Compound  Space group  System  Functional  Substitutional energy [eV]
Al1 Cu1 Pt2  P4/mmm, tetragonal  Rh incorporated on the Pt sublattice, 1-in-16 replacement  HSE06  0.39
SrPdP  P213  Co substituting for Pd, 1 in 8  r2SCAN+rVV10  0.92
S4 Se4 Sn3 Zr1  C2/m, monoclinic  I incorporated on the S sublattice (next to 2 Sn and 1 Zr), 1-in-8 replacement  SevenNet-l3i5 (machine-learned potential)  -0.20
Ba1 Ga1 O8 P2  P-3, trigonal  Ge incorporated on the P sublattice, 1-in-6 replacement  r2SCAN  5.99